Computed values

Calculations on tetragonal Ga₂At₃ (space group I4₁/amd) with vdW-DF-cx (remark: doubtful: it includes the strain energy of another functional's geometry) yield a formation energy of -0.3 eV/atom. With BEEF-vdW, we obtain for orthorhombic IrRhAl₂ intermetallic (space group Cmme) a formation energy of -0.7 eV/atom. With rVV10, we obtain for SnWS3Se (space group P3m1) a formation energy of -0.4 eV/atom. With GGA-PBEsol, we obtain for rhombohedral Pb₅SSe₂Te₂ (space group R3m) a formation energy of -0.5 eV/atom. Calculations on tetragonal KLi₂PS₄ (space group I-42m) with HSE yield a formation energy of -1.1 eV/atom. With optB86b-vdW, we obtain for tetragonal Zr₂RuZn intermetallic (space group P4/mmm) a formation energy of -0.4 eV/atom. With HSE, we obtain for rhombohedral InAl₅N₄As₂ (space group R3) (remark: doubtful: it includes the strain energy of another functional's geometry) a formation energy of -0.7 eV/atom. Calculations on cubic Nb₆NiAu intermetallic (space group Pm-3) with SevenNet-l3i5 (machine-learned potential) yield a formation energy of 0.0 eV/atom. Calculations on TaRuSb (space group F-43m) with PET-MAD-S 1.6+D3(BJ) (machine-learned potential) yield a formation energy of -0.5 eV/atom. With r²SCAN, we obtain for trigonal Cd₂SnSSe₂ (space group P3m1) a formation energy of -0.5 eV/atom. Calculations on cubic calcium silver arsenide (Ca₂AgAs) (space group Fm-3m) with GGA-PBEsol yield a formation energy of -0.7 eV/atom. With GGA-PBEsol, we obtain for Ga2AlP2N (space group Imm2) a formation energy of -0.5 eV/atom. Calculations on OsRuAs4 (space group P2/m) with r²SCAN yield a formation energy of -0.4 eV/atom. With vdW-DF3-opt1, we obtain for AgPN2 (space group I-42d) a formation energy of -0.2 eV/atom. With GGA-PBEsol, we obtain for orthorhombic ordered Mg₀.₇₅Zn₀.₂₅O (space group Cmmm) a formation energy of -2.5 eV/atom. Calculations on monoclinic SrCaY₂Au₄Zn₄ (space group C2/m) with optB88-vdW (remark: doubtful: it includes the strain energy of another functional's geometry) yield a formation energy of -0.7 eV/atom. With mBEEF, we obtain for trigonal thallium aluminum molybdenum oxide (TlAlMo₂O₈) (space group P-3m1) a formation energy of -2.4 eV/atom. Calculations on tetragonal CuGeP₂ (space group I-42d) with MS0 yield a formation energy of 0.0 eV/atom. With GGA-PBEsol, we obtain for monoclinic In₃GaP₃Sb (space group Cm) a formation energy of -0.1 eV/atom. With HSE, we obtain for tetragonal Cu₂GaBS₄ (space group I-4) a formation energy of -0.6 eV/atom. Calculations on Ta2Ru2NiCo3 (space group C2/m) with GGA-PBEsol yield a formation energy of -0.2 eV/atom. Calculations on monoclinic RbKLiBi intermetallic (space group P2₁/m) with HSE yield a formation energy of -0.5 eV/atom. Calculations on rhombohedral silver magnesium tin chloride (Ag₂MgSnCl₆) (space group R3) with r2SCAN+SOC yield a formation energy of -1.2 eV/atom. With GGA-PBEsol, we obtain for trigonal CsPdO₆I (space group P312) a formation energy of -0.8 eV/atom. With r2SCAN+SOC, we obtain for Sc2AsTe (space group R-3m) a formation energy of -1.5 eV/atom. Calculations on NiAgIn4 (space group P4/mmm) with rev-vdW-DF2 (remark: doubtful: it includes the strain energy of another functional's geometry) yield a formation energy of -0.1 eV/atom. Calculations on orthorhombic lanthanum scandium nitride (LaScN₂) (space group Cmmm) with PET-OMAD-S (machine-learned potential) yield a formation energy of -1.4 eV/atom. Calculations on GaAlAs2 (space group Pmm2) with GGA-PBEsol yield a formation energy of -0.4 eV/atom. With PET-OMat-S (machine-learned potential), we obtain for trigonal Pb₂SnSSe₂ (space group P-3m1) a formation energy of -0.5 eV/atom. Calculations on rhombohedral Ba₂Cu₃ intermetallic (space group R-3m) with MACE-MPA-0 (machine-learned potential) yield a formation energy of 0.0 eV/atom. With LDA, we obtain for cubic hafnium germanide (HfGe) (space group Fm-3m) a formation energy of -0.7 eV/atom. With r2SCAN+D4, we obtain for monoclinic Te₂SeSO₈ (space group Cm) a formation energy of -1.0 eV/atom.